Calculated properties

Compound; Space group; Method; E_f [eV atom⁻¹]; observed
monoclinic Mg4ZnO5; C2/m; vdW-DF3-opt2; -2.64; -
RbFeMo2O8; P-3m1; r²SCAN+U; -1.98; -
orthorhombic Ca2InPN4; Pmn21; HSE; -0.72; -
triclinic V8O; P-1; r²SCAN+rVV10; -0.54; -
SrLa2BeO5; Pna21; HSE; -3.23; -
hexagonal CaTaB4; P6/mmm; r²SCAN; -0.59; -
orthorhombic Ba2PdO3; Immm; rev-vdW-DF2; -2.16; -
hexagonal Ti4AgCdC2; P-6m2; r²SCAN; -0.57; -
tetragonal CdIn2GeAs4; I-4; r²SCAN+rVV10; -0.23; -
orthorhombic EuIrZn2; Cmcm; r²SCAN; -0.42; -
orthorhombic TlPbBr3; Cmcm; HSEsol; -0.95; -
trigonal ScMg2Rh3; P-3m1; r²SCAN; -0.73; -
FePO4·H2O; C2/c; r²SCAN+U; -1.85; -
orthorhombic Nb6Mo5Ru; Immm; r²SCAN; -0.19; -
trigonal Sr3Mg2In; P-3m1; r²SCAN; -0.23; -
α-LiAlSi2O6; -; r²SCAN; -3.03; formation enthalpy -3045 kJ/mol (spodumene, 298 K)